1. Cr2CoB2 (P4/mbm), (101)-oriented surface, 9.1 Å film: HISS (remark: doubtful) work function 3.94 eV
2. RuFe2Al3 (P4/mmm), (110)-oriented surface, 6.2 Å film: DFT-HSE06 (remark: doubtful) work function 4.64 eV
3. Mn2Ga2Sn (P-3m1), (10-10)-oriented surface, 3.8 Å film: DFT-r2SCAN work function 4.10 eV
4. BaAg2GaGe (P4/nmm), (100)-oriented surface, 6.8 Å film: HSEsol work function 3.33 eV
5. Ti3CoS6 (R-3), (11-20)-oriented surface, 8.6 Å film: DFT-r2SCAN (remark: doubtful) work function 5.40 eV
6. Au2Ag2SnBi (I4mm), (100)-oriented surface, 8.3 Å film: DFT-PBEsol work function 4.32 eV
7. AgSnCrSe3 (Cmcm), (010)-oriented surface, 7.2 Å film: DFT-PBEsol work function 4.67 eV
8. Ru2Ni2Cu3 (R3m), (11-20)-oriented surface, 3.9 Å film: DFT-r2SCAN (remark: doubtful) work function 4.31 eV
9. Ir2PdSn4 (R-3m), (10-11)-oriented surface, 7.2 Å film: DFT-r2SCAN work function 4.44 eV
10. TaWMo3S10 (Cm), sheet, 1 layer: HSE06+D3(BJ) work function 6.06 eV
11. Hf3TaSe8, isolated sheet: v2-sregTM work function 5.03 eV
12. ZrCu2In, (110)-oriented slab, about 9 Å thick, with Co for the outermost Cu: DFT-HSE06 (remark: doubtful) work function 4.13 eV
13. Hf2TaIr (P4/mmm), (110)-oriented surface, 4.6 Å film: SCAN+rVV10 work function 4.19 eV
14. YScSe2 (R3m), (11-20)-oriented surface, 5.7 Å film: DFT-PBEsol work function 3.19 eV
15. Ti3In (Pm-3m), (111) surface, 11.9 Å film: DFT-r2SCAN work function 4.34 eV
16. ZrWGe (Pnma), (100)-oriented surface, 14.0 Å film: DFT-PBEsol work function 3.28 eV